1. NiB (space group Cmcm), +2.25% shear strain between [100] and [010]: LDA D(E) averaged from about 0.2 eV below to about 0.2 eV above EF 0.277 states/eV per atom, mean magnitude of the group velocity on the Fermi surface 4.647 10⁵ m/s, strain energy per atom 1.760 meV per atom, shear stress component 3.277 GPa
2. tetragonal Ni2SrSi2N (space group No. 139), +2% uniaxial strain parallel to [100]: r²SCAN D(E) averaged from about 0.2 eV below to about 0.2 eV above EF 0.327 states/eV per atom, strain energy per atom 2.262 meV per atom, uniaxial stress σ (positive in tension) 2.583 GPa
3. Sr2CN2F2 (space group P-3m1), +0.5% uniaxial strain along [1-100]: optPBE-vdW strain energy per atom 0.060 meV per atom, uniaxial stress σ (positive in tension) 0.333 GPa
4. rhombohedral InSc2Se (space group No. 166): r²SCAN (ρλ)_ab 17.01 10⁻¹⁶ Ω m², ρ0λ along c 17.87 10⁻¹⁶ Ω m²
5. hexagonal SrLiP (space group No. 187), biaxial ε∥ = +2.4%, (11-20) plane: CHGNet 0.3.0 (machine-learned potential) (remark: without LO-TO splitting) maximum zone-center phonon frequency (no LO-TO splitting) 372 1/cm
6. monoclinic CdSr2O2Br2 (space group No. 12): WC (remark: without LO-TO splitting) maximum zone-center phonon frequency (no LO-TO splitting) 571 1/cm
7. trigonal Mg2CaS3 (space group No. 164): OFR2 hole conductivity effective mass (directional harmonic mean) 0.546 mₑ
8. orthorhombic Be2SbN3 (space group No. 36): GGA-PBEsol volume 9.6 Å³/atom
9. Au3NbS3Te (space group R3m): HISS volume 27.1 Å³/atom
10. rhombohedral GaIr3Lu2 (space group No. 166): GGA-PBEsol (remark: without LO-TO splitting) maximum zone-center phonon frequency (no LO-TO splitting) 300 1/cm
11. tetragonal CoMg4 (space group No. 87): PBEsol+SOC D(E) averaged from about 0.2 eV below to about 0.2 eV above EF 0.419 states/eV per atom
12. tetragonal Au4MnHf (space group No. 123), at a pressure of 8 GPa: HSE (remark: without LO-TO splitting) maximum zone-center phonon frequency (no LO-TO splitting) 195 1/cm
13. tetragonal ordered Ba0.5Ca2.5GaO (space group No. 139): r2SCAN+D4 volume 23.1 Å³/atom
14. tetragonal NiMgO2 (space group No. 141): AM05 (remark: not the ground state; doubtful) volume 9.0 Å³/atom
15. Rb4AuI2Cl (space group P2/m): r²SCAN volume 44.6 Å³/atom
16. Mg2LaAg (space group F-43m): GGA-PBEsol bulk resistivity at room temperature 37.4 uOhm cm